Compound & Space group & Theory & Result \\
\hline
Na$_3$Cd$_2$NpS$_6$ & C2/m, monoclinic & r2SCAN & unsigned on-site spin magnetic moment (Np, w/ SOC) 2.22 μB \\
CsTl$_2$OsCl$_8$ & P2/m, monoclinic & r2SCAN+rVV10 & unsigned on-site spin magnetic moment (Os, w/ SOC) 1.32 μB \\
Tl$_2$Cu$_2$PuTe$_4$ & C2/m, monoclinic & r2SCAN+rVV10 & unsigned on-site spin magnetic moment (Pu, w/ SOC) 4.52 μB \\
Rb$_4$Mn$_3$SnCl$_{12}$ & Im$\bar{3}$m, cubic & r2SCAN+U+rVV10 & unsigned on-site spin magnetic moment (Mn, w/ SOC) 4.41 μB \\
monoclinic Cl6 In2 U1 & P2$_1$/c & r2SCAN+U & unsigned on-site spin magnetic moment (U, w/ SOC) 1.78 μB; net spin magnetic moment including spin–orbit interaction 1.90 μB per formula unit \\
TiNi14Sb & P4/mmm & r2SCAN & unsigned on-site spin magnetic moment (Ti, w/ SOC) 0.20 μB; net spin magnetic moment including spin–orbit interaction 6.44 μB per formula unit \\
Tl2NpO4 & I4/mmm & r2SCAN & unsigned on-site spin magnetic moment (Np, w/ SOC) 0.86 μB \\
K$_2$Ag$_2$NpTe$_4$ & C2/m, monoclinic & r2SCAN+rVV10 & unsigned on-site spin magnetic moment (Np, w/ SOC) 3.17 μB \\
MgCd$_2$NpO$_6$ & P2$_1$/c, monoclinic & r2SCAN+U & unsigned on-site spin magnetic moment (Np, w/ SOC) 0.97 μB; net spin magnetic moment including spin–orbit interaction 0.95 μB per formula unit \\
Ir$_2$CrAl & P4/mmm, tetragonal & r2SCAN & unsigned on-site spin magnetic moment (Cr, w/ SOC) 2.49 μB \\
K3WS4 & Pnma & r2SCAN+rVV10 & unsigned on-site spin magnetic moment (W, w/ SOC) 0.42 μB \\
Na$_3$HgF$_7$ & Cm, monoclinic & r2SCAN & unsigned on-site spin magnetic moment (Hg, w/ SOC) 0.52 μB; net spin magnetic moment including spin–orbit interaction 1.94 μB per formula unit \\